Computed values

Within rVV10, β-oxygen (R-3m, rhombohedral) ((0001) in-plane biaxial strain of +2%, no out-of-plane cell relaxation) (remark: doubtful: two programs disagree under rVV10) is found to have a hole conductivity effective mass (directional harmonic mean) of 4.311 m0.

Within r2SCAN+D4, BNH2 (P43212) (at 0.5 GPa) is found to have a hole conductivity effective mass (directional harmonic mean) of 5.284 m0.

C12H12Br12 (P-1, triclinic) was studied in DFT (LDA) (remark: doubtful), where its hole conductivity effective mass (directional harmonic mean) equals 2.479 m0.

ordered AcY2O4I0.5Br0.5 (I4/mmm, tetragonal) (with the lattice vectors of Ac2La4O8IBr) was studied in DFT-PBEsol, where its hole conductivity effective mass (directional harmonic mean) equals 1.399 m0.

Ca2CO4 (Pnma) (on the lattice of Ca2SiO4) was studied in DFT-PBEsol, where its hole conductivity effective mass (directional harmonic mean) equals 2.289 m0.

AgInOS (P21/c, monoclinic) was studied in hybrid DFT (HSE06) (remark: doubtful), where its hole conductivity effective mass (directional harmonic mean) equals 1.437 m0.

SnF4 (tin tetrafluoride) (C2/c, monoclinic) (under an applied pressure of 2 GPa) was studied in HISS (remark: doubtful), where its hole conductivity effective mass (directional harmonic mean) equals 2.438 m0.

ScGe2SbTe5 (P3m1, trigonal) (under an applied pressure of 3 GPa) was studied in DFT (LDA) (remark: doubtful: the gap is so narrow that the bands may be inverted), where its hole conductivity effective mass (directional harmonic mean) equals 0.086 m0.

Within AM05, SrMg2Bi2O8 (R-3, rhombohedral) is found to have a hole conductivity effective mass (directional harmonic mean) of 2.642 m0.

RbZnP (P-6m2, hexagonal) was studied in BEEF-vdW, where its hole conductivity effective mass (directional harmonic mean) equals 0.231 m0, its Hill shear modulus equals 23.50 GPa, its polycrystalline Young's modulus (Hill) equals 57.05 GPa, its c11 equals 94.77 GPa and its c12 equals 24.75 GPa.

Within optPBE-vdW, AlNbO4 (aluminium niobate) (P21212, orthorhombic) is found to have a hole conductivity effective mass (directional harmonic mean) of 1.596 m0, a Hill shear modulus of 100.4 GPa, a polycrystalline Young's modulus (Hill) of 258.2 GPa, a VRH Poisson's ratio of 0.286 and an aggregate compressional wave velocity VP of 8.293 km s⁻¹.

SbTaO4 (Cmc21) was studied in BEEF-vdW (remark: doubtful), where its hole conductivity effective mass (directional harmonic mean) equals 1.776 m0.